Formula & Space group & Functional & Elastic Debye temperature θD [K] \\
\hline
arsenopyrite iron arsenic sulfide & - & r²SCAN & 612.3 \\
BaCaOTe & P6₃mc & BEEF-vdW & 195.2 \\
InAl2NP2 & Imm2 & PET-OMat-S (machine-learned potential) & 460.4 \\
ordered Ba₀.₂₅Sr₀.₇₅CdIn & Pm & PBEsol & 206.8 \\
HfNb₅ & Cmmm & HSE06 & 216.5 \\
SnPbGe₄ & Imm2 & HSE06 & 255.2 \\
ordered ZrSiSe₀.₅S₀.₅ & P4mm & r²SCAN & 463.1 \\
MoW3O8 & Pm-3m & SevenNet-l3i5 (machine-learned potential) & 357.0 \\
ZnInPS & R3m & PBEsol & 310.4 \\
ordered HgS₀.₅Se₀.₅ & P3m1 & PBEsol & 152.5 \\
In₃PAs₂ & Imm2 & PET-OMAD-S (machine-learned potential) & 249.4 \\
Li₂MoOF₅ & Cm & PBEsol & 453.9 \\
Mo₃Ru₄Al & Cmmm & PBEsol & 485.8 \\
Sc2ZrPdPt2 & C2/c & PET-OMat-S (machine-learned potential) & 258.1 \\
Ca₂AuMg & P4/mmm & PBEsol & 217.1 \\
BaCa₂La & P4/mmm & r²SCAN & 161.6 \\
K₂ThSnS₄ & P2/m & PET-MAD-S 1.6+D3(BJ) (machine-learned potential) & 276.3 \\
ordered Hf₀.₅Zr₀.₅Au & P4mm & HSE06 & 271.9 \\
CsPS₂ & R3̄m & PBEsol & 338.2 \\
InVSe2 & P-6m2 & HSE06 & 251.0 \\
YInSe₂ & R3̄m & PBEsol & 235.8 \\
MgLiCuSnSe4 & I-4 & PET-OMAD-S (machine-learned potential) & 218.7 \\
NaGaGeBrCl₅ & P1 & PBEsol & 177.5 \\
K2InH5 & P4/mmm & N12 & 268.8 \\